DFT results

With r²SCAN on r²SCAN+rVV10 geometries, we obtain for intact adsorbed 3-hexyne on bare Ru(0001) (coverage 0.99 per nm²) a WF after adsorption of 4.11 eV.
Calculations on reacted SiH2 (split into SiH (on Ir) and H (on Ir)) on pristine Ir(111) (areal coverage of 0.98 per square nanometer) with r²SCAN on r²SCAN+rVV10 geometries (remark: other products may be lower) yield a WF after adsorption of 5.15 eV.
Calculations on reacted SiH2Cl2 (split into ClH2Si (on O) and Cl (on Mo)) on p(2×1)-O/Mo(110) (0.5 ML, threefold hollow) (areal coverage of 0.89 per square nanometer) with r²SCAN on r²SCAN+rVV10 geometries (remark: other products may be lower) yield a WF after adsorption of 4.71 eV.